{"formula": "tetragonal tungsten silicide", "case": "vanadium atom occupying a W lattice site, 20% V", "xc": "DFT (PBE)", "density of states within about 0.4 eV of the Fermi level [states/eV per atom]": 0.231}
{"formula": "PtSeTe", "sg": "P3m1, trigonal", "case": "neutral Pt antisite on the Te site, 27-atom cell", "xc": "DFT (PBE)", "density of states within about 0.4 eV of the Fermi level [states/eV per atom]": 0.331}
{"formula": "Hf3TiC4", "sg": "C2/m, monoclinic", "case": "neutral Hf vacancy (site 2 of 2), 32-atom cell", "xc": "DFT (PBE)", "density of states within about 0.4 eV of the Fermi level [states/eV per atom]": 0.274}
{"formula": "Cr4GaAlC2", "sg": "P-6m2, hexagonal", "xc": "DFT (PBEsol)", "density of states within about 0.4 eV of the Fermi level [states/eV per atom]": 0.859}